tetragonal ordered Mg0.25Zn0.75Au (space group P4/mmm) by DFT-r2SCAN → states at Fermi level with spin-orbit coupling 0.25 per eV per atom
orthorhombic CsAgPu2S4 (space group Cmcm) by r²SCAN+rVV10 → nearest neighbours (Ag–S) 2.50 Å, nearest neighbours (Pu–S) 2.79 Å, nearest neighbours (Cs–S) 3.31 Å
monoclinic Y2Rh3Ir3B4 (space group P2/m) by DFT-r2SCAN → states at Fermi level with spin-orbit coupling 0.34 per eV per atom, cohesive energy with spin-orbit coupling 6.42 eV/atom
monoclinic C14H14Cu2I2N4 (space group C2/c) by r²SCAN+rVV10 → formation energy -0.02 eV/atom
triclinic ZnTaO3F (space group P-1) by DFT-r2SCAN → electron density of states mass 3.1 m_e, effective density of conduction states at 300 K 1.4e+20 per cm³, distance to the next conduction band 0.17 eV, hole mass 3.1 m_e, hole density of states mass 4.5 m_e, effective density of valence states at 300 K 2.4e+20 per cm³
tetragonal Sc4Ir3Ag (space group P4/mmm) by DFT-r2SCAN → electrons per atom (filled shells, Sc 3d) 1.9, band centre from the Fermi level (filled shells, Sc 3d) -2.77 eV, electrons per atom (filled shells, Ir 5d) 8.1, band centre from the Fermi level (filled shells, Ir 5d) -3.12 eV, electrons per atom (filled shells, Ag 4d) 9.8, band centre from the Fermi level (filled shells, Ag 4d) -5.34 eV
monoclinic Ba5Ge2N6 (space group C2/c) by DFT-r2SCAN → field gradient Vzz (Ge) 7.97 ×10²¹ V/m², field gradient's asymmetry (Ge) 0.67, quadrupole coupling size (Ge) 37.8 MHz, highest NQR line (Ge) 6.06 MHz
TiMo4Cr (space group C2/m) by DFT-r2SCAN → quadrupole coupling size (Cr) 0.713 MHz, highest NQR line (Cr) 0.369 MHz